Simulation summary

* single F-for-O substitution in an amorphous oxide with cation composition In:Ga:Zn = 1:3:6: HSE06 (relaxed in HSE06) (remark: a learned potential made the glass; not checked against measurements; a lower hop is often missed; one hop doesn't show how mobile it is) σ over sites of the minimum single-hop migration barrier, F at q = +1 0.54 eV
* interstitial F in amorphous In-Ga-Zn oxide (In:Ga:Zn = 3:1:2): r2SCAN (remark: a learned potential made the glass; not checked against measurements; a lower hop is often missed; one hop doesn't show how mobile it is) σ over sites of the minimum single-hop migration barrier, F at q = -1 0.45 eV